Simulation summary

## diamond cubic elemental silicon (space group No. 227), Ca_{i}, charge +1, spin 1/2, about C3v symmetry, nucleus: Si with 4 Si at 2.35 to 2.36 Å, 5.98 Å from the atom with the most spin, mean of 3 alike
HSE06 hybrid DFT results
remark: probably depends on the cell's size
Voronoi spin population of the atom: 0.006 electrons
spin-up minus spin-down s occupation in the atom's PAW sphere: 0.003 electrons
integrated p spin density inside the atomic PAW sphere: 0.001 electrons

## Rh at an Ni site in a-Ni55W45, mean over sites
PBEsol on r2SCAN geometries results
remark: not checked against measurements; a learned potential made the glass
energy of substitution with Rh and Ni chemical potentials taken from the bulk elements: 0.01 eV

## perovskite SrHfO3 supercell of 8 formula units with 2 Hf replaced by Ta and 1 Sr removed, lowest arrangement found, stress-free, space group P1
r2SCAN+rVV10 results
remark: not checked against measurements
ECN of Hf: 6
maximum deviation of hafnium from its ideal crystallographic position: 0.06 Å
mean bond distance around Ta: 1.990 Å
smallest nearest-neighbor distance around Ta: 1.954 Å
ECN of Ta: 6
maximum deviation of tantalum from its ideal crystallographic position: 0.03 Å

## gas-phase reaction GaCl2(OiPr) → GaCl2 + OiPr
r2SCAN-D4//PBE0-D3(BJ) results
remark: not checked against measurements
DH_298 (bond dissociation enthalpy): 342.3 kJ/mol

## orthorhombic YRhGa (space group No. 62), r2SCAN structure, axes b < a < c
HSE06 hybrid DFT results
ρλ along the a axis at constant λ: 15.3 ×10⁻¹⁶ Ω m²
b-axis ρ₀λ figure of merit in the constant-mean-free-path approximation: 9.46 ×10⁻¹⁶ Ω m²
ρ₀λ product along c (constant mean free path approximation): 54.7 ×10⁻¹⁶ Ω m²
resistivity times electron mean free path (same λ for all states, from the directional mean of the conductivity): 15.8 ×10⁻¹⁶ Ω m²

## elementary step AlH(CH3)2I* + TiI3* → Al(CH3)2I* + TiHI3* on Al-terminated Al3Ti(110)
harmonic transition-state theory on rev-vdW-DF2 results
remark: this method missed its lab check on barriers; an adsorbate has partly split; the saddle is only one stage's, and another may be higher; the barrier may be far too high, as the path may not begin at the reactant's lowest pose; DFT didn't follow the whole path
log10 of the reverse rate constant in s⁻¹ at 300 °C, per site at unit coverages: 6.7

## fcc copper, Rh_{Cu}
DFT (PBEsol) results
remark: this method missed its lab check
triply degenerate eigenvalue of the elastic dipole tensor (> 0 for dilatation of the crystal): 3.0 eV

## the gas-phase reaction MoBr3 → MoBr2 + Br
a collision-limit estimate on ωB97M-V//PBE0-D3(BJ) with Lindemann falloff results
remark: not checked against measurements
log10 of the upper limit to the rate constant in s⁻¹ at 300 °C in 100 Pa of N2: -14.6

## dissociative ionization of gaseous CrOCl3 into CrCl3 + O⁺ + 2 e⁻ by electron impact
r2SCAN-D4//ωB97X-D3(BJ) results
remark: not checked against measurements
thermochemical threshold at 0 K: 18.38 eV

## interstitial K impurity in carbon-doped silicon oxide (SiCOH) with 2 CH3 per 3 Si, charge +1, Fermi level at mid-gap, mean over cells' lowest sites
r2SCAN+rVV10 on r2SCAN geometries results
remark: not checked against measurements; the glass is a bond-switching model
incorporation energy with respect to bulk K: -2.19 eV
solution energy referenced to the isolated K atom: -3.11 eV

## second transition state in the aqueous oxidation of the Ge-Si bond of Ge(SiH3)F2-SiH3 (a cluster model of SiGe) by H2O2, 3 further explicit waters, etchant at 1 mol/L, multistep oxidation; at this point: Ge-O forms, O-O breaks and H transfer
ωB97M-V/SMD//B3LYP-D4 results
net atomic charge of the germanium centre from intrinsic atomic orbitals: 0.59 e
IAO charge on the leaving Si: 1.03 e
Wiberg bond index of the forming Ge–O bond: 0.17

## bare W(110), Cl atom (bonded to 3 W of the surface) of the adsorbed product of the step MoOCl4 → MoOCl3* + Cl*, coverage 0.88 per nm²
r2SCAN ΔSCF on r2SCAN+rVV10 geometries results
remark: its lab check passed, but had no case like this; not fully relaxed in its magnetic state; the product may have lower forms
Fermi-referenced Cl 2p3/2 XPS binding energy calibrated to a single measured peak: 199.56 eV

## amorphous oxide of In and Zn in the atomic ratio 1:2, In atom (with a share of the trapped electrons; neighbours O at 2.18, 2.20, 2.26 and 2.36 Å; nearest metal Zn at 2.68 Å; 3.21 Å from the defect) at interstitial H (charge -1; as a hydroxyl; nearest metals Zn at 2.5 Å, Zn at 2.5 Å, Zn at 2.7 Å, In at 2.9 Å and Zn at 3.1 Å)
r2SCAN meta-GGA results
remark: such values missed their lab check, which had only other elements; a learned potential made the glass; it may ionize in a larger cell; metals trap two of the electrons, and in HSE06 such forms are almost never as stable as charge +1; includes a lasting rearrangement of the glass
nuclear quadrupole interaction constant C_Q(¹¹⁵In): -235 MHz
electric-field-gradient (EFG) asymmetry η: 0.29

## cubic nickel monoaluminide (NiAl) (space group No. 221), freestanding 1.29-nm-thick (100)-oriented thin film, 9 atomic layers, both faces Al-terminated, with 6.1 F atoms/nm² adsorbed in an ordered layer on the top face, 300 K, current along [010], by projection on atomic spheres
r2SCAN meta-GGA results
fraction of the ballistic conductance carried by the adsorbed F atoms: 0.7 %
ballistic conductance projected onto layer 1 from the top (Al), normalised to the total: 2.6 %
ballistic conductance projected onto layer 2 from the top (Ni), normalised to the total: 23.5 %
ballistic conductance projected onto layer 3 from the top (Al), normalised to the total: 2.2 %
ballistic conductance projected onto layer 4 from the top (Ni), normalised to the total: 25.0 %
ballistic conductance projected onto layer 5 from the top (Al), normalised to the total: 2.1 %

## rearranged a-Si3N4 slab with NH2 and NH species, one impact of a neutral 25 eV Ar atom, incident along the normal, aimed at a point 0.1 Å from the highest Si atom, on a line that passes 0.60 Å from H 0.7 Å above the top and 0.66 Å from N at the top, slab at 0 K, depths below the host's highest atom, negative above it
r2SCAN molecular dynamics results
remark: the total energy wasn't well conserved; one trajectory, not a mean; a learned potential made the glass
slab KE at t = 215.2 fs: 7.04 eV
slab KE at t = 337.1 fs: 7.07 eV

## CNH2* dissociation to CNH* + H* at the (111) surface of nickel
rev-vdW-DF2 results
remark: not checked against measurements
ΔE_rxn (species adsorbed separately): 0.13 eV